DFT results

## EuRhIr (Imma)
r2SCAN results
magnetization: 1.32 T
spin polarisation P(E_F): 74 %

## PtPd2Co4 (Cmmm, #65)
r2SCAN results
magnetization: 1.11 T
spin polarisation P(E_F): -60 %

## NaPuO5P (C2/c, #15)
r2SCAN results
magnetization: 0.40 T

## Ba8As2P3 (Cmmm, #65)
r2SCAN+rVV10 results
magnetization: 0.023 T
spin polarisation P(E_F): 66 %